ωB97X-D3(BJ) predicts that the reactant complex (RC) of the protolysis HfI4(g) + CH3SH(g) → Hf(CH3S)I3(g) + HI(g) (singlet) has a d(Hf–I) for the bond broken by the reaction of 2.68 Å, a hafnium-iodine bond order from Mayer analysis for the bond that the reaction breaks of 1.13, a d(H–S) for the bond broken by the reaction of 1.34 Å, a hydrogen-sulfur bond order from Mayer analysis for the bond that the reaction breaks of 0.94, a d(Hf–S) for the bond formed by the reaction of 2.74 Å and a Hf-S MBO (bond formed on reaction) of 0.47.
ωB97X-D3(BJ) gives the protonolysis reaction HfI4 + HN(CH3)2 → Hf(N(CH3)2)I3 + HI in the gas phase a distance between the Hf and I atoms of the reacting bond in the first reactant of 2.64 Å, a Mayer bond order of the reacting Hf-I bond in the first reactant of 1.26, an atomic charge of Hf in the first reactant from Hirshfeld population analysis of 0.39 e, a H–N bond length (reacting bond, second reactant) of 1.01 Å and a MBO of the reacting H–N bond in reactant 2 of 0.98.